Computed values

crystal	space group	experiment	functional	volumetric mass density [g/cm³]	energy above the convex hull of competing phases [meV atom⁻¹]	crystal binding energy relative to isolated atoms [eV atom⁻¹]
LaGaOSe2	Pca21	-	r2SCAN	5.76	-12	4.99
TiZn2O4	P4_322	TiZn2O4 (spinel, Fd-3m): density = 5.33 g/cm³ (X-ray density)	r2SCAN	5.34	13	5.07